TiAlN2 in P3m1 | DFT-PBEsol | V/N 11 Å^3/atom